DFT results

According to MACE-MPA-0 (machine-learned potential), HfRhP (space group P$\bar{6}$2m, No. 189) has an E$_{f}$ of -1.2 eV/atom. At the rSCAN level, Ba$_{2}$ZrTiS$_{6}$ (space group Fm$\bar{3}$m, No. 225) (remark: doubtful: it includes the strain energy of another functional's geometry) shows an E$_{f}$ of -2.0 eV/atom. According to PET-MAD-S 1.6 (machine-learned potential), KAlSbH (space group R3m, No. 160) has an E$_{f}$ of -0.5 eV/atom. At the DFT (LDA) level, Li$_{2}$TlSb (space group Fm$\bar{3}$m, No. 225) shows an E$_{f}$ of -0.5 eV/atom. At the rVV10 level, TiSn$_{3}$S$_{6}$Te$_{2}$ (space group P3m1, No. 156) shows an E$_{f}$ of -0.6 eV/atom. According to r2SCAN+D3(BJ)-ATM, Ca$_{2}$ThS$_{4}$ (space group Cmmm, No. 65) has an E$_{f}$ of -2.4 eV/atom. According to DFT (LDA), In$_{2}$Al$_{3}$P$_{5}$ (space group I$\bar{4}$m2, No. 119) has an E$_{f}$ of -0.5 eV/atom. At the TM level, CoCuSn$_{2}$ (space group P$\bar{3}$m1, No. 164) shows an E$_{f}$ of -0.1 eV/atom. At the DFT-PBEsol level, Ca$_{3}$Si$_{5}$ (space group P$\bar{6}$2m, No. 189) shows an E$_{f}$ of -0.4 eV/atom. At the DFT (LDA) level, HfNb2AlC4 (space group Pmmm) (remark: doubtful: it includes the strain energy of another functional's geometry) shows an E$_{f}$ of -0.5 eV/atom. According to optB88-vdW, BaCaAu$_{4}$Si$_{4}$ (space group Cmmm, No. 65) (remark: doubtful: it includes the strain energy of another functional's geometry) has an E$_{f}$ of -0.4 eV/atom. At the DFT-PBEsol level, CaPdCu2 (space group R3m) shows an E$_{f}$ of -0.2 eV/atom. At the HSE06+D3(BJ) level, NbWSe$_{3}$Te (space group P3m1, No. 156) shows an E$_{f}$ of -0.6 eV/atom. According to MS-B86bl, LiNbS3 (space group R3c) has an E$_{f}$ of -0.9 eV/atom. At the DFT (LDA) level, TaNbCu3In3 (space group P4mm) shows an E$_{f}$ of 0.2 eV/atom. According to PBEsol+D3, AsSeCl (space group P3m1, No. 156) has an E$_{f}$ of -0.5 eV/atom. According to DFT-PBEsol, BAl$_{4}$As$_{5}$ (space group I$\bar{4}$, No. 82) has an E$_{f}$ of -0.3 eV/atom. At the PET-MAD-S 1.6 (machine-learned potential) level, Rb$_{2}$KPdCl$_{4}$F$_{2}$ (space group C2/m, No. 12) shows an E$_{f}$ of -1.9 eV/atom. At the DFT-HSE06 level, Ca$_{3}$YLu$_{2}$Rh$_{6}$ (space group Cmmm, No. 65) shows an E$_{f}$ of -0.8 eV/atom. At the PET-MAD-S 1.6 (machine-learned potential) level, Ag$_{2}$PbSeTe$_{2}$ (space group Cmc2$_{1}$, No. 36) shows an E$_{f}$ of -0.1 eV/atom. At the vdW-DF level, VPd (space group Pmma) shows an E$_{f}$ of -0.1 eV/atom. At the rVV10 level, Ge$_{2}$Sn$_{3}$S$_{7}$Se$_{3}$ (space group P3m1, No. 156) shows an E$_{f}$ of -0.3 eV/atom. At the PET-OMat-S (machine-learned potential) level, CuNbAl$_{2}$ (space group P4/mmm, No. 123) shows an E$_{f}$ of -0.3 eV/atom. According to DFT-PBEsol, Ga$_{3}$BP$_{4}$ (space group R3m, No. 160) has an E$_{f}$ of -0.2 eV/atom.